DFT results

hybrid DFT (HSE06) run on Ba3RuN3 (Cmcm) finished: computed band gap E_g = 0.28 eV
DFT (r2SCAN) run on Ta6V3Ni3C2 (Imm2) finished: computed band gap E_g = 0.00 eV
hybrid DFT (HSE06) run on Ti2S (Pnnm) finished: computed band gap E_g = 0.00 eV [experiment: band gap = 0 eV (metallic, no gap)]
r2SCAN+rVV10 run on Y6Sb3AsSe2 (C2/m) finished: computed band gap E_g = 0.00 eV
hybrid DFT (HSE06) run on Y6InS4 (Cmcm) finished: computed band gap E_g = 0.00 eV
DFT (r2SCAN) run on orthorhombic Mg-Ag-Zn compound Mg₃Ag₂Zn₉ (Immm, #71) finished: computed band gap E_g = 0.00 eV
GW (G₀W₀@r2SCAN) run on rhombohedral Ge₈Te₇Se (R3m, #160) finished: computed band gap E_g = 0.61 eV
hybrid DFT (HSE06) run on Cs2NiFeS4 (Fddd) finished: computed band gap E_g = 1.65 eV
hybrid DFT (HSE06) run on monoclinic lanthanum iodide (La₂I₅) (P2₁/m, #11) finished: computed band gap E_g = 0.71 eV
hybrid DFT (HSE06) run on monoclinic rubidium aluminum sulfide (Rb₃AlS₃) (C2/m, #12) finished: computed band gap E_g = 3.83 eV
hybrid DFT (HSE06) run on orthorhombic Cs-Rb-Tl-Bi compound CsRbTlBi (Imm2, #44) finished: computed band gap E_g = 0.13 eV
r2SCAN+rVV10 run on CdAl4S7 (Pmn21) finished: computed band gap E_g = 3.11 eV
GW (G₀W₀@r2SCAN) run on rhombohedral yttrium scandium oxide (YScO₃) (R3̄, #148) finished: computed band gap E_g = 6.97 eV [experiment: YScO3 (amorphous): band gap = 6.0 eV (film)]
hybrid DFT (HSE06) run on monoclinic copper platinum chloride (CuPtCl₆) (C2/m, #12) finished: computed band gap E_g = 1.63 eV
hybrid DFT (HSE06) run on monoclinic Mg₁₀TiSnO₈(BO₃)₄ (C2/m, #12) finished: computed band gap E_g = 5.22 eV
hybrid DFT (HSE06) run on rhombohedral lithium palladium sulfide (LiPd₂S₃) (R3̄m, #166) finished: computed band gap E_g = 1.20 eV
hybrid DFT (HSE06) run on monoclinic sodium thallium nickel oxide (Na₃Tl₂NiO₆) (C2/m, #12) finished: computed band gap E_g = 2.11 eV
hybrid DFT (HSE06) run on Mg30MnVO32 (P4/mmm) finished: computed band gap E_g = 3.15 eV
DFT (r2SCAN) run on orthorhombic lithium gallium tin oxide (LiGaSnO₄) (Imma, #74) finished: computed band gap E_g = 3.49 eV
hybrid DFT (HSE06) run on monoclinic potassium strontium neptunium oxide (K₃Sr₂NpO₆) (C2/m, #12) finished: computed band gap E_g = 3.11 eV
hybrid DFT (HSE06) run on trigonal TlCr(SeO₄)₂ (P3̄, #147) finished: computed band gap E_g = 4.62 eV
hybrid DFT (HSE06) run on PdB2O4 (I-42d) finished: computed band gap E_g = 2.93 eV
r2SCAN+U run on NaCeVF6 (P-31c) finished: computed band gap E_g = 1.82 eV
DFT (r2SCAN) run on tetragonal Mg-Au-Sn compound Mg₃Au₂Sn (P4/mmm, #123) finished: computed band gap E_g = 0.00 eV
DFT (r2SCAN) run on tetragonal Mg-Pd-In compound MgPd₂In₂ (P4/mbm, #127) finished: computed band gap E_g = 0.00 eV
hybrid DFT (HSE06) run on monoclinic thallium scandium iodide (TlScI₄) (C2/m, #12) finished: computed band gap E_g = 1.94 eV
GW (G₀W₀@r2SCAN) run on triclinic Sr₂La₂MgTi₃O₁₂ (P1, #1) finished: computed band gap E_g = 4.13 eV
DFT (r2SCAN) run on rhombohedral lanthanum magnesium titanium oxide (La₂MgTiO₆) (R3̄, #148) finished: computed band gap E_g = 3.70 eV
DFT (r2SCAN) run on Sc6CoRh5 (Cmmm) finished: computed band gap E_g = 0.00 eV
r2SCAN+rVV10 run on Ba2AgBi (P4/mmm) finished: computed band gap E_g = 0.00 eV
hybrid DFT (HSE06) run on trigonal radium manganese tantalum oxide (Ra₃MnTa₂O₉) (P3̄m1, #164) finished: computed band gap E_g = 3.96 eV
hybrid DFT (HSE06) run on La5AuS4 (C2/m) finished: computed band gap E_g = 0.00 eV